| Compound | Case | Theory | Remark | O 1s XPS binding energy shift vs. the mean over O atoms in the defect-free film [eV] |
|---|---|---|---|---|
| low-density a-InGaZnO4 (ρ = 5.24 g/cm³) | O atom (neighbours Ga at 1.86 Å (which has 4 O), In at 2.03 Å (4 O), Zn at 2.14 Å (4 O); 2.02 Å from the defect) at an O vacancy holding one H (charge +1; as H on metal; the missing O was bonded to 1 In, 2 Ga and 1 Zn; nearest metals Ga at 2.0 Å, Ga at 2.0 Å, Zn at 2.1 Å, In at 2.4 Å and Zn at 3.7 Å) | r²SCAN ΔSCF | not checked against measurements; a learned potential made the glass; the structure isn't a minimum in HSE06; without the cell's charged background, about 0.2 eV higher per unit of positive charge | -0.11 |